First-principles data

Crystal; Symmetry; Functional; Remark; Result
Ti4TaAl5; P4/mmm; DFT (LDA); -; DOS within ~0.2 eV of E_F 0.795 states/eV per atom
K2PdTe2; Cmc21, #36; MACE-MPA-0 (machine-learned potential); without LO-TO splitting; ω_max(Γ) 182 cm-1